Crystal & System & Method & Remark & Mean length of the stretching bonds [Å] & Cartesian force constant between the bond's two atoms (along the bond) [eV/Å²] & Share of the named motion in the band [%] \\
\hline
α-cristobalite SiO2(101) with 4.9 single silanols per nm² & band of the Si-O stretch of OH bonded to Si (mixed with the motion of the slab's own bonds; bend of OH bonded to Si; the higher in wavenumber of 2 such; 6 modes per cell) at the reacting site after the step O-SiMe3* + BCl3 → O-BCl2* + SiMe3Cl (earlier: SiMe3(NMe2) binds at O-H and loses NMe2 as HNMe2), 1.6 nm² cell & r2SCAN+rVV10 & the product may have lower forms & 1.623 & 27.6 & 64 \\